Calculated properties

amorphous HfO2 with 6.7 OH/nm², reaction C6H12BO3* + H* → C6H13BO3 at a full inhibitor layer of pinacolborane (bound by HBpin + H* → BC6H12O2* + H2; 3.3 per nm²), 1.19 nm² supercell by r2SCAN+rVV10 (remark: one patch of a glass that a learned potential made) → Bader charge on the reacting Hf atom in the transition state 2.72 e, Bader charge on the reacting H atom in the transition state 0.62 e